Computed values

| Crystal | Symmetry | Case | Method | Remark | Result |
|---|---|---|---|---|---|
| Ni3Si | Pm-3m | Cu substituting for Ni (Cu_{Ni}), substituted fraction x = 1/24 | r²SCAN | - | ΔE_sub 0.4 eV |
| MgS | Pmmn | Bi substituting for Mg (Bi_{Mg}) (site 2 of 2), substituted fraction x = 1/24 | GGA-PBEsol | doubtful: the result may have an error that comes from the set-up or the analysis | maximum site-projected spin moment 0.281 μ_B |